DFT results

When the S_i^0 defect in Cs2Ni3S4 (cesium nickel sulfide) in Fmmm (36-atom cell, from the pure elements) is calculated with DFT (LDA) (remark: doubtful: it includes the strain energy of another functional's geometry), the E_form is -0.16 eV.